Calculated properties

Within GGA-PBEsol, δ-Ni2Al3 (space group P-3m1) is found to have a bulk modulus B of 143 GPa. ZnAl4As4Se (space group R3m) was studied in r²SCAN, where its bulk modulus B equals 73 GPa. Within GGA-PBEsol, Sr2MnGe2OS6 (space group P-421m) (spins ferromagnetic) is found to have a total magnetic moment per atom of 0.42 Bohr magnetons per atom. Within GGA-PBEsol, Mg2Mn2S3Te (space group R3m) is found to have an atomic volume of 24.2 Å³ per atom. the Mn-Ni-Al compound Mn4Ni3Al (space group Immm) was studied in MACE-MPA-0 (machine-learned potential) (remark: doubtful: it relaxed to a cell whose proportions differ from the given one's by over 8%), where its bulk modulus B equals 102 GPa. the Ta-Ru-Ga compound Ta3Ru3Ga2 (space group R3m) was studied in r2SCAN-L (remark: doubtful: it includes the strain energy of another functional's geometry), where its ΔHf equals -0.30 eV per atom. Ag2LaSbTe3S (space group Pm) (on the lattice of Na2LaSbTe3S) was studied in rVV10 (remark: doubtful: the gap is so narrow that the bands may be inverted), where its me* equals 0.28 m_e. In2Sb2S3Te3 (space group P2/m) was studied in TM, where its DOS near EF (about ±0.2 eV) equals 0.222 states/eV per atom. Within WC, cesium magnesium cadmium arsenide (CsMg2Cd2As3) (space group Pmmm) is found to have a ΔHf of -0.47 eV per atom. B20 CrGe (+0.75% uniaxial strain along [111]) was studied in r²SCAN (remark: doubtful), where its strain energy per atom equals 0.404 meV atom⁻¹ and its longitudinal stress in uniaxial tension (+) or compression (−) equals 1.419 GPa. Within HSE, rubidium vanadium nitride (RbVN2) (space group Fd-3m) (remark: without LO-TO splitting) is found to have a maximum zone-center phonon frequency (no LO-TO splitting) of 1114 1/cm. Within HSE, Cd8SSe2Te5 (space group Pmm2) is found to have an a-axis length of 4.508 Å, a cell parameter along the b axis of 18.06 Å, a lattice parameter c of 6.355 Å, a ρ of 5.542 g/cc and a mean NN distance of 2.710 Å. neodymium manganese oxide (Nd2MnO4) (space group I4/mmm) was studied in GGA-PBEsol, where its ΔHf equals -2.77 eV per atom. barium strontium magnesium telluride (BaSr2MgTe4) (space group Imma) was studied in r²SCAN, where its hole eff. mass (directional harmonic avg.) equals 0.366 m_e and its total energy with respect to the P2/m configuration with 46% unlike-atom pairs equals 0.06 meV atom⁻¹. cesium scandium cadmium fluoride (CsScCdF6) (space group P312) was studied in r²SCAN (remark: doubtful), where its hole eff. mass (directional harmonic avg.) equals 7.000 m_e. cobalt copper oxide (CoCuO4) (space group I41md) (at 12 GPa) was studied in HSE03, where its highest spin moment of any atom equals 0.873 μ_B.